DFT results

Mg5Te4Se (P3m1, No. 156), (10-10) surface, Mg5Te5-terminated, with Mg5Te3Se2 beneath, from the bulk band edges by hybrid DFT (HSE06) -> EA 3.71 eV